Task: estimate the HSEsol result for L12 Mn3Ge (Pm-3m) (-2% biaxial strain in the (001) plane) (remark: doubtful).
Answer: mean atomic volume 15.7 Å3/atom